{"formula": "NdBi2O4I", "sg": "P4/mmm", "xc": "r2SCAN meta-GGA", "electron band mass [m_e]": 0.24}
{"formula": "Ba3Mg3Zn8", "sg": "Immm", "xc": "r2SCAN meta-GGA", "average Bader charge of Ba [e]": 1.11, "average Bader charge of Mg [e]": 0.88, "average Bader charge of Zn [e]": -0.75}
{"formula": "Rb3LiOsO4", "sg": "C2/c", "xc": "r2SCAN meta-GGA", "effective electron mass at 4° to the [101] direction [m_e]": 11, "conduction-band effective mass along b [m_e]": 19}
{"formula": "EuBrCl2", "sg": "Pm", "xc": "r2SCAN+rVV10", "enthalpy of formation [eV/atom]": -2.2}